| Formula | Space group | Theory | Result |
|---|---|---|---|
| La2Rh3PdP4 | P-4m2 | r2SCAN | principal EFG component V_zz at the La site -1.60 ×10²¹ V/m²; lanthanum electric field gradient (EFG) asymmetry parameter 0.98; absolute value of eQV_zz/h at the lanthanum nucleus 7.97 MHz; highest zero-field quadrupole resonance frequency of the La nuclei 1.53 MHz |
| Y6In2C | Fm-3m | r2SCAN | principal EFG component V_zz at the Y site -11.4 ×10²¹ V/m²; yttrium electric field gradient (EFG) asymmetry parameter 0.00; principal EFG component V_zz at the In site 0.00 ×10²¹ V/m²; principal EFG component V_zz at the C site 0.00 ×10²¹ V/m² |